AgCd2GaSe4 in I-42m, No. 121, self-trapped hole polaron by r2SCAN+rVV10 (remark: no self-trapped carrier was found) -> trapping energy 0.00 eV
Bi2DyIO4 in P4/mmm, No. 123, self-trapped hole polaron by r2SCAN meta-GGA (remark: no self-trapped carrier was found) -> trapping energy 0.00 eV
rock-salt ScN in Fm-3m, self-trapped hole by r2SCAN meta-GGA (remark: no self-trapped carrier was found) -> trapping energy 0.00 eV
Ga2GeSe in I-42d, No. 122, self-trapped hole polaron by r2SCAN meta-GGA (remark: no self-trapped carrier was found) -> trapping energy 0.00 eV
chalcopyrite GaAlAs2 in I-42d, self-trapped electron by r2SCAN meta-GGA (remark: no self-trapped carrier was found) -> trapping energy 0.00 eV
BaO7Te2Zn in Ama2, No. 40, self-trapped hole polaron by r2SCAN meta-GGA -> trapping energy 0.29 eV, level above valence band 1.00 eV, distortion energy 0.71 eV, hopping barrier 0.20 eV
LiO5TeV in P2_12_12_1, No. 19, self-trapped electron polaron by r2SCAN meta-GGA -> trapping energy 1.10 eV, level below conduction band 2.17 eV, distortion energy 1.07 eV, hopping barrier 0.49 eV
K3O3SV in P2_1/m, No. 11, self-trapped electron polaron by r2SCAN meta-GGA -> trapping energy 0.75 eV, level below conduction band 1.65 eV, distortion energy 0.90 eV, hopping barrier 0.30 eV
CLi2N2 in I4/mmm, No. 139, self-trapped hole polaron by r2SCAN meta-GGA -> trapping energy 0.26 eV, level above valence band 1.13 eV, distortion energy 0.87 eV, hopping barrier 0.12 eV
orthorhombic InLiSe2, self-trapped electron polaron by r2SCAN+rVV10 (remark: no self-trapped carrier was found) -> trapping energy 0.00 eV
Ba2SrSeO6 in Fm-3m, self-trapped electron by r2SCAN meta-GGA -> trapping energy 0.89 eV, level below conduction band 2.35 eV, distortion energy 1.46 eV
FeGa3 in P4_2/mnm, No. 136, self-trapped electron polaron by r2SCAN meta-GGA (remark: no self-trapped carrier was found) -> trapping energy 0.00 eV